Within DD-r²SCAN, the nitrogen–vacancy complex (N<sub>O</sub>–V<sub>Ga</sub>) in beta-gallium oxide (C2/m) (on the Ga site with 4 O neighbours at a mean 1.84 Å and the O site with 3 Ga neighbours at a mean 1.87 Å, net spin 0 μB at charge -2 and 1 μB at charge -3) (remark: one charge is never the lowest (negative U); a lower electronic state was found; the pair isn't bound at some charges; one vibration describes it poorly; from an extrapolated curve; such values missed their lab check) is found to have a Huang–Rhys factor in charge state -3, starting from the geometry of charge state -2 of 130. An O atom (bonded to 1 In and 3 Zn; to 2 In and 2 Zn without the defect; 3.86 Å from the defect) at interstitial H (charge -1; as a hydroxyl; nearest metals Zn at 2.4 Å, Zn at 2.9 Å, In at 2.9 Å, Zn at 2.9 Å and In at 3.0 Å) in amorphous In-Zn-O with In:Zn = 1:3 was studied in r²SCAN (remark: such values missed their lab check; a learned potential made the glass; it may ionize in a larger cell; metals trap two of the electrons, and in HSE06 such forms are almost never as stable as charge +1; includes a lasting rearrangement of the glass; the sign means little, as η is near 1), where its C_Q(¹⁷O) equals 2.91 MHz and its EFG asymmetry parameter η equals 0.98. Re_Hf-doped HfS<sub>2</sub> (P-3m1) at 11.1% site fraction, 1.7×10²¹ Re/cm³ (bulk layered crystal, periodic array of neutral dopants, at the undoped r2SCAN+rVV10 lattice, no spin-orbit coupling) was studied in r²SCAN on r²SCAN+rVV10 geometries (remark: not checked against measurements), where its ΔE<sub>VBM</sub> (doped minus undoped, host cores aligned) equals 0.001 eV, its retained spectral weight at the valence band maximum (VBM) equals 97 %, its Re contribution to the valence band maximum equals 0.7 %, its VB edge exchange splitting (minority spin minus majority spin) equals 0.035 eV, its ΔE<sub>C</sub> on doping (host-core aligned) equals -0.024 eV and its fraction of spectral weight preserved at the conduction band edge equals 73 %. Within B3LYP-D4/C-PCM, the third transition state in the aqueous cleavage of the Si-Si bond of Si(OH)3-Si(OH)3 (a cluster model of silicon) by water (3 further explicit waters, in pure water, associative path; at this point: 3 H transfers) is found to have a Si(central)–Si(leaving) bond length of 3.864 angstrom and a modulus of the imaginary frequency ω<sub>i</sub> of 769 1/cm. Within r²SCAN+rVV10, the reaction Si-O + NH3 → Si-NH2 + H-O of one molecule with one Si-O bond in amorphous HfSiO4 (at one 1.59 Å bond picked as typical, with the attacked Si bonded to 4 O, and the leaving O to 1 Si and 1 Hf at an angle of 157° to the bond) (remark: a learned potential made the glass; other bonds change too) is found to have a ZPE correction to the energy of the reactant complex (relative to the isolated molecule and pristine glass) of 0.13 eV. Within optB88-vdW//rev-vdW-DF2, IrF6 adsorbed on Ir(211) precovered with 11.0 F per nm² (1.09 nm² cell) (remark: the same calculation in rev-vdW-DF2 missed its lab check on clean surfaces; the layer rearranges into a higher form than its reference, and a lower one may exist) is found to have an adsorption energy E<sub>ads</sub> (negative = bound) of -0.75 eV. Within CCSD(T)//ωB97X-D3(BJ), the gas-phase ion-pair formation e⁻ + GaH(NMe2)2 → Ga(NMe2)2⁺ + H⁻ + e⁻ (remark: not checked against measurements) is found to have a thermochemical threshold E<sub>th</sub>(0 K) of 8.99 eV. Within RPBE, diffusion of the interstitial O along the Σ5 (210)[001] symmetric tilt grain boundary in L12 Al3Sc (remark: not checked against measurements) is found to have a migration barrier along [001] of 0.62 eV, a migration barrier along [1-20] of 0.66 eV, an excess migration barrier over bulk for the easiest direction of 0.10 eV and a migration barrier in the easiest direction minus the bulk's, plus the segregation energy of -0.56 eV. Within rev-vdW-DF2, the dissociation of adsorbed SiH(CH<sub>3</sub>)<sub>3</sub> into adsorbed Si(CH<sub>3</sub>)<sub>3</sub> and H on Br-precovered Mo(110) (5.3 Br atoms per nm²) (1.12 nm² cell) (remark: this method missed its lab check on clean surfaces' barriers; the layer rearranges into a higher form than its reference, and a lower one may exist; the clean surface's value is doubtful; it binds differently on the clean surface) is found to have a change in apparent activation energy relative to the clean surface, both measured from the gas phase of -0.04 eV. Within r²SCAN, the bismuth–carbon complex (Bi<sub>Ge</sub>–C<sub>Ge</sub>) in germanium-I (at the measured lattice, charge 0, C3v symmetry, local vibrational mode: the 2nd highest of 2) (remark: the cell may be too small; less sure, as it changed much with one k-point) is found to have a change in harmonic wavenumber when the defect's carbon-12 atom is replaced by carbon-13 of -8.2 1/cm. Within r²SCAN, a substitutional manganese atom (Mn<sub>Ru</sub>) in ruthenium (Ru) (P6<sub>3</sub>/mmc) (96-site supercell) is found to have an intermediate eigenvalue of the elastic dipole tensor of -1.1 eV and a largest eigenvalue of the elastic dipole tensor of 0.3 eV. Within r²SCAN, nickel monoaluminide (NiAl) (Pm-3m) (in tension along [221], other stresses relaxed) (remark: past the first instability in r2SCAN) is found to have a σ<sub>true</sub> (tension, ε = 25%) of 24.5 GPa.